DFT results

With r²SCAN+rVV10, we obtain for LiCu$_{4}$Mg$_{9}$BeAl$_{5}$Te$_{20}$ [I-4] a net magnetization of 0.00 μB/atom.
Calculations on Ba$_{2}$TiO$_{3}$(TeO$_{3}$) [R3] with r²SCAN yield a net magnetization of 0.00 μB/atom.
With r²SCAN+U, we obtain for iron(III) niobate [I4$_{1}$md] a net magnetization of 0.00 μB/atom.
Calculations on Fe$_{2}$CoPt [Fm-3m] with r²SCAN yield a net magnetization of 2.22 μB/atom.
With r²SCAN, we obtain for LiCoV$_{4}$O$_{8}$ [R3m] a net magnetization of 0.00 μB/atom.
With r²SCAN, we obtain for Ba$_{2}$Cu$_{3}$Ag [Imm2] a net magnetization of 0.00 μB/atom.
Calculations on Ca2Be2As2S [R-3m] with r²SCAN+rVV10 yield a net magnetization of 0.00 μB/atom.
Calculations on Zr3TlC2 [P63/mmc] with r²SCAN yield a net magnetization of 0.00 μB/atom.